Computed values

Crystal  Case  Functional  Remark  Infrared intensity (per cell, summed over both in-plane directions) [km/mol]
SiO₂ (amorphous, surface OH: 4.1 nm⁻²)  band of the O-H stretch of hydrogen-bonded OH bonded to Si (one mode per cell) at the reacting site before the step O-H* + O-Ru(C5H5)* → (O)2Ru* + CpH (earlier: RuCp2 binds at O-H and loses Cp as CpH), cell area 1.5 nm²  PBEsol  not checked against measurements; one small patch, and a learned potential made the glass; rough, from few k-points  2200